Simulation summary

| Crystal | Space group | Functional | HSE06 frequency of the strongest IR mode [cm^-1] | IR intensity of the strongest mode (HSE06) [km/mol per formula unit] | Summed intensity of all IR-active modes per unit volume with the HSE06 hybrid functional [km/mol per Å³] | Strongest IR line intensity normalized to the sum of all IR intensities, calculated with HSE06 [%] | Maximum phonon frequency ω_max at Γ (HSE06, no NAC) [cm^-1] |
|---|---|---|---|---|---|---|---|
| YBi3O6 | R-3 | HSE06 | 282 | 2312 | 53.69 | 25 | 639 |